First-principles data

We ran HSE06 hybrid DFT on La on Zr's site next to W on Hf's site in HfZrO4 (Pc) (an ordered alloy) (remark: the host may rearrange around La_Zr(+2)) and found that its pair binding energy for Fermi level at the host's own trapped hole's level (positive means attraction) is 0.00 eV. When TmPdGa2(001) (Cmcm, No. 63) (terminated by Ga over TmPd) is calculated with r2SCAN meta-GGA, the Δz of surface Ga (positive away from the slab center) is -0.22 Å. When perovskite MnVO3 (Pnma) is calculated with r2SCAN+U, the E_form is -2.29 eV per atom. We ran r2SCAN meta-GGA on β-SnB4O7(010) (terminated by Sn (out of SnB2) over 2 O, 2 B (out of SnB2) and O) and found that its bulk CBM minus lowest unoccupied surface-state energy is 1.29 eV and its isotropic part of the surface stress tensor (positive for tension) is -1.4 N/m. When V_Ta in Ba3CdTa2O9 (P-3m1, No. 164) is calculated with DD-RSH-CAM (remark: further charges may be stable), the trap level E_t − E_v (+/0) is 1.97 eV, the trap depth E_c − E_t (+/0) is 4.32 eV, the trap level E_t − E_v (0/−) is 2.37 eV, the trap depth E_c − E_t (0/−) is 3.92 eV, the trap level E_t − E_v (−/5−) is 3.32 eV and the trap depth E_c − E_t (−/5−) is 2.97 eV. When Fe6Ga2B(10-10) (P-62m, No. 189) (terminated by Fe over Ga) is calculated with r2SCAN meta-GGA, the vacuum work function is 4.58 eV. When Mg_i in Mg2TeSe (P3m1, No. 156) is calculated with HSE06 hybrid DFT (remark: further charges may be stable), the trap level E_t − E_v (2+/+) is 1.97 eV and the trap depth E_c − E_t (2+/+) is 0.69 eV. When Al3O3N(001) (Pnma, No. 62) (terminated by half a plane of Al2O4 over Al, from the bulk band edges) is calculated with r2SCAN meta-GGA, the IP is 8.21 eV. When S_P-N_P in cubic GaP is calculated with r2SCAN meta-GGA, the metastable trap level E_t − E_v (+/0) is 1.60 eV. We ran r2SCAN with HSE06 band edges on As_Ge in Ge3N4 (P31c, No. 159) (site 6c at 0.08 0.51 0) (remark: further charges may be stable) and found that its trap level E_t − E_v (+/−) is 3.19 eV and its trap depth E_c − E_t (+/−) is 0.61 eV. When a single Nd ↔ Rh site swap in tetragonal Rh2NdP2 (P4/nmm) (charge: 0) is calculated with r2SCAN meta-GGA (remark: ends as another defect, in which an exchanged atom lies far from the site that it was given), the antisite pair formation energy (nearby sites) is 4.76 eV. When a self-trapped hole in Al5As3S3 (Pmm2) is calculated with r2SCAN meta-GGA (remark: no self-trapped carrier was found), the stabilisation energy of the self-trapped state is 0.00 eV. When N_O in Na2LuMoO4(PO4) (Ibca, No. 73) (site 16f at 0.04 0.13 0.77) is calculated with r2SCAN with HSE06 band edges (remark: further charges may be stable), the unpaired electron number in the q = +3 state is 0.00, the unpaired electron number in the q = +2 state is 1, the unpaired electron number in the q = +1 state is 0.00, the unpaired electron number in the q = 0 state is 1 and the unpaired electron number in the q = -1 state is 0.00. When La2Au3Ga4Al(001) (P-4m2, No. 115) (terminated by Au over 2 Ga and, on the other side, terminated by La over Ga) is calculated with r2SCAN meta-GGA, the surface energy averaged over both terminations is 1.37 J m⁻² and the azimuthally averaged mean surface stress (tensile > 0) is 0.7 N/m. We ran r2SCAN+rVV10 with HSE06 band edges on Ge_Se in Tl2GeSe3 (P-1, No. 2) (site 2i at 0.48 0.6 0.74) (remark: further charges may be stable) and found that its unpaired electron number in the q = +2 state is 0.00, its unpaired electron number in the q = +1 state is 1, its unpaired electron number in the q = 0 state is 0.00 and its unpaired electron number in the q = -2 state is 0.00. When rhombohedral CrBr3(01-15) (terminated by Br over Br) is calculated with r2SCAN+U+rVV10, the magnetization integrated within the sphere around each topmost Cr atom is 2.81 μ_B.